Computed values

crystal & space group & system & theory & remark & result \\
\hline
wurtzite GaN with Ca on 16.7% of the cation sites and Ti on 16.7% of the cation sites & - & (0001) film at +2% biaxial strain, one quasi-random Ga32Ca8Ti8N48 cell & r2SCAN+rVV10 & - & theoretical density 4.942 g/cc; effective polar phonon frequency normal to the c axis 480 cm⁻¹; effective polar phonon frequency along the c axis 437 cm⁻¹ \\
Al,Sc-codoped m-Hf0.5Zr0.5O2 (P21/c), 3.12% Al and 3.12% Sc per cation site, compensating V_O on 1.56% of O sites & - & fully relaxed, single Hf15Zr15AlScO63 SQS & r2SCAN+rVV10 & - & theoretical density 7.728 g/cc; effective frequency of the polar lattice vibrations 347 cm⁻¹ \\
wurtzite Al0.75Sc0.25N with 8.33% B on the cation sublattice & - & (0001) film, ε_xx = ε_yy = -1%, single SQS cell (Al32Sc12B4N48) & r2SCAN+rVV10 & - & theoretical density 3.357 g/cc; effective polar phonon frequency normal to the c axis 609 cm⁻¹; effective polar phonon frequency along the c axis 553 cm⁻¹ \\
Lu-doped, O-deficient tetragonal Hf0.5Zr0.5O2 (P42/nmc) with Lu on 6.25% of cation sites and compensating vacancies on 1.56% of O sites & - & -2% biaxial strain relative to the polar phase's (111) plane, lowest-energy orientation for this phase, one Hf15Zr15Lu2O63 SQS cell & r2SCAN+rVV10 & the tetragonal cell is distorted, and is tetragonal only on average & theoretical density 8.408 g/cc; effective frequency of the polar lattice vibrations 245 cm⁻¹ \\
polar orthorhombic ZrO2 (space group Pca2_1) with 6.25% of the cations replaced by Y and 6.25% by Ta & - & (001) film, ε_xx = ε_yy = 0%, single SQS cell (Zr28Y2Ta2O64) & r2SCAN+rVV10 & - & theoretical density 6.282 g/cc; effective frequency of the polar lattice vibrations 301 cm⁻¹ \\
tetragonal dimolybdenum nitride & I41/amd & randomly placed H atoms on N sites, 3.1 defects per 100 lattice sites, i.e. 9% of the N sublattice & DFT (PBEsol) & the perfect host distorts too; even the perfect host changes shape in PBEsol, so it may not keep this structure & calculated density 9.66 g/cc; volume dilatation referred to a perfect lattice of as many sites (uncertain by no less than 0.5 percentage points) -1.4 % \\
solid AsCl3 & - & molecular crystal, space group P212121, 4 formula units per primitive cell & rev-vdW-DF2 & - & crystal density 2.723 g/cc; shortest lattice parameter 4.079 Å; second largest of the lattice parameters a, b and c 9.484 Å; lattice constant along the longest cell axis 11.432 Å; lowest optic mode frequency at the Brillouin-zone centre 28 cm⁻¹ \\
orthorhombic titanium disilicide & Cmcm & antisite disorder, degree of long-range order η = 0.91, 1 for perfect order, 0 for a random alloy & DFT (PBEsol) & - & calculated density 4.09 g/cc; volume dilatation referred to a perfect lattice of as many sites (uncertain by no less than 0.5 percentage points) 1.0 % \\
monoclinic HfO2, space group P21/c, anion-doped with nitrogen (3.12% of anion sites) and containing 1.56% compensating oxygen vacancies & - & pseudomorphic to the polar phase's (111) plane biaxially strained by +2%, adopting its own minimum-energy orientation, Hf32O61N2 cell & r2SCAN+rVV10 & - & theoretical density 10.472 g/cc; effective frequency of the polar lattice vibrations 342 cm⁻¹ \\
polar orthorhombic (Pca21) ZrO2 with Zn on 3.12% of the cation sites and compensating vacancies on 1.56% of the O sites & - & (111) film at -2% biaxial strain, one quasi-random Zr31ZnO63 cell & r2SCAN+rVV10 & - & theoretical density 6.099 g/cc; effective frequency of the polar lattice vibrations 311 cm⁻¹ \\
Hf0.5Zr0.5O2:Ti (Pca2₁, Ti on 12.5% of cation sites) & - & (001) film, ε_xx = ε_yy = +2%, single SQS cell (Hf14Zr14Ti4O64) & r2SCAN+rVV10 & - & theoretical density 7.621 g/cc; effective frequency of the polar lattice vibrations 248 cm⁻¹ \\
wurtzite AlN with 4.17% In on the cation sublattice & - & fully relaxed, single Al46In2N48 SQS & r2SCAN+rVV10 & - & theoretical density 3.512 g/cc; effective polar phonon frequency normal to the c axis 667 cm⁻¹; effective polar phonon frequency along the c axis 613 cm⁻¹ \\
cubic titanium mononitride & Fm-3m & randomly placed Al atoms on Ti sites, 2.9 defects per 100 lattice sites, i.e. 6% of the Ti sublattice & DFT (PBEsol) & - & calculated density 5.43 g/cc; volume dilatation referred to a perfect lattice of as many sites (uncertain by no less than 0.5 percentage points) -0.5 % \\
gadolinium-doped ZrO2 in the polar Pca2_1 phase, Gd on 6.25% of cation sites with compensating V_O on 1.56% of O sites & - & (001) film, ε_xx = ε_yy = -1%, single SQS cell (Zr30Gd2O63) & r2SCAN+rVV10 & - & theoretical density 6.206 g/cc; effective frequency of the polar lattice vibrations 290 cm⁻¹ \\
Cr(CO)6 (solid) & - & orthorhombic molecular crystal, Pnma (No. 62), Z = 4 & rev-vdW-DF2 & - & crystal density 1.871 g/cc; shortest lattice parameter 6.209 Å; second largest of the lattice parameters a, b and c 10.933 Å; lattice constant along the longest cell axis 11.510 Å; lowest optic mode frequency at the Brillouin-zone centre 38 cm⁻¹ \\
monoclinic Hf0.5Zr0.5O2, space group P21/c, doped with dysprosium (12.5% of cation sites) and containing 3.12% compensating oxygen vacancies & - & fully relaxed, single Hf14Zr14Dy4O62 SQS & r2SCAN+rVV10 & - & theoretical density 7.952 g/cc; effective frequency of the polar lattice vibrations 336 cm⁻¹ \\
(Gd, Nb)-codoped t-HfO2 (P42/nmc) with dopants on 12.5% and 12.5% of cation sites, respectively & - & fully relaxed, single Hf24Gd4Nb4O64 SQS & r2SCAN+rVV10 & the tetragonal cell is distorted, and is tetragonal only on average & theoretical density 9.698 g/cc; effective frequency of the polar lattice vibrations 221 cm⁻¹ \\
silicon-doped tetragonal-phase ZrO2 (P42/nmc), doping level 12.5% of cation sites & - & fully relaxed, single Zr28Si4O64 SQS & r2SCAN+rVV10 & the tetragonal cell is distorted, and is tetragonal only on average & theoretical density 5.740 g/cc; effective frequency of the polar lattice vibrations 282 cm⁻¹ \\
wurtzite AlN with Cr on 25% of the cation sites & - & stress-free, one quasi-random Al36Cr12N48 cell & r2SCAN+rVV10 & - & theoretical density 3.694 g/cc \\
Ti-doped monoclinic ZrO2 (P21/c) with 6.25% of cation sites substituted & - & +3% biaxial strain relative to the polar phase's (001) plane, lowest-energy orientation for this phase, one Zr30Ti2O64 SQS cell & r2SCAN+rVV10 & - & theoretical density 5.659 g/cc; effective frequency of the polar lattice vibrations 333 cm⁻¹ \\
hexagonal wurtzite ZnO & - & (0001) film, equibiaxial strain 0% (tensile positive) & r2SCAN+rVV10 & - & theoretical density 5.772 g/cc; effective polar phonon frequency normal to the c axis 405 cm⁻¹; effective polar phonon frequency along the c axis 384 cm⁻¹ \\
wurtzite GaN with 16.7% Zn and 16.7% Ge on the cation sublattice & - & fully relaxed, single Ga32Zn8Ge8N48 SQS & r2SCAN+rVV10 & - & theoretical density 6.106 g/cc; effective polar phonon frequency normal to the c axis 533 cm⁻¹; effective polar phonon frequency along the c axis 517 cm⁻¹ \\
solid Ga2(C10H22N2O2)(Me)4 (C10H22N2O2 has SMILES CC(C)(C)N([O-])CCN([O-])C(C)(C)C) & - & molecular crystal, space group C2/c, 2 formula units per primitive cell & rev-vdW-DF2 & - & crystal density 1.418 g/cc; unique-axis lattice constant 7.459 Å \\
(Lu, Ta)-codoped t-Hf0.5Zr0.5O2 (P42/nmc) with dopants on 6.25% and 6.25% of cation sites, respectively & - & fully relaxed, single Hf14Zr14Lu2Ta2O64 SQS & r2SCAN+rVV10 & - & theoretical density 8.566 g/cc; effective frequency of the polar lattice vibrations 177 cm⁻¹ \\